We ran r2SCAN+rVV10 on the CuAu(101)–FeB-type TiSi(001) interface and found that its work of separation is 2.83 J m-2, its work of adhesion (limited to the metal's work of cohesion) is 2.81 J m-2, its equilibrium wetting angle θ_eq is 0 deg and its interfacial distance is 1.54 Å.
When I4/mmm Ba4Sb2O(001) on F-43m GaP(110) is calculated with r2SCAN+rVV10, the work of separation is 0.60 J m-2, the shortest film–substrate distance is 2.82 Å and the interface dipole is -1.37 eV.